Calculated properties

compound; symmetry; system; functional; remark; result
Ca3NS; C2/c; -; DFT-r2SCAN; -; E(VB) − E(VB−1) in the spin channel of the valence-band maximum 0.03 eV
tetragonal scheelite BiVO4; I41/a; Bi on V's site; r2SCAN with HSE06 band edges; further charges may be stable; classical barrier ΔEb for non-radiative hole capture in the -1 charge state 0.34 eV
monoclinic VSmO3; P21/c, No. 14; -; r2SCAN+U; -; K0 195 GPa
tetragonal PtPd3; I4/mmm, No. 139; -; DFT-r2SCAN; -; "principal EFG component Vzz at the Pt site 0.70 ×10²¹ V/m²; asymmetry parameter η of the Pt EFG tensor 0.00"
monoclinic MnSrNa2Br8; P2/m, No. 10; -; r2SCAN with spin–orbit coupling; -; "MAE density 0.15 MJ/m³; magnetocrystalline anisotropy energy 0.32 meV per magnetic atom"
orthorhombic PuCsSeF2; Cmcm, No. 63; -; r2SCAN+rVV10; -; "occupation n_5p per Cs atom 5.9; occupied Cs 5p band center relative to the Fermi level -8.75 eV; occupation n_6d per Pu atom 1.4; occupied Pu 6d band center relative to the Fermi level -4.14 eV; occupation n_5f per Pu atom 5.2; occupied Pu 5f band center relative to the Fermi level -1.23 eV"
trigonal K2TeO3; P-3, No. 147; vanadium substituting for Te; r2SCAN with HSE06 band edges; -; "ZPL energy for hole capture by the -1 charge state 2.69 eV; Franck–Condon shift for hole capture at charge -1 0.97 eV; average phonon energy ⟨ħω⟩ for hole trapping at a defect of charge -1 45 meV; classical barrier ΔEb for non-radiative hole capture in the -1 charge state 0.76 eV; vertical emission energy for radiative hole capture by the -1 state 1.72 eV; FWHM at 300 K of the luminescence from hole capture by a centre of charge -1 0.59 eV"
tetragonal IrTcCaSi2; I-4m2, No. 119; -; DFT-r2SCAN; -; "principal EFG component Vzz at the Ir site 30.2 ×10²¹ V/m²; asymmetry parameter η of the Ir EFG tensor 0.00; magnitude of the Ir quadrupole coupling constant 595 MHz; highest pure quadrupole resonance frequency of iridium 298 MHz"
rhombohedral WScN3; R3c, No. 161; point defect W_Sc, at the chemical potentials of the host's decomposition phases; r2SCAN with HSE06 band edges; further charges may be stable; formation energy ΔEf with the Fermi level at the center of the bandgap -1.36 eV
BeAs2; P21/c; -; HSE06 with spin–orbit coupling; -; carrier concentration n = p in the undoped material at 600 K 1.4e+14 cm^-3
monoclinic WP3O9; Cc, No. 9; -; r2SCAN+U; -; "one-dimensional r.m.s. amplitude of vibration of tungsten atoms at 298 K 0.075 Å; one-dimensional r.m.s. amplitude of vibration of phosphorus atoms at 298 K 0.083 Å; one-dimensional r.m.s. amplitude of vibration of oxygen atoms at 298 K 0.121 Å"
TaNi5Rh2; Pbam; -; r2SCAN with spin–orbit coupling; -; "mL(Rh) with spins along the a direction 0.016 μB; Rh orbital moment for magnetization along the c axis 0.024 μB"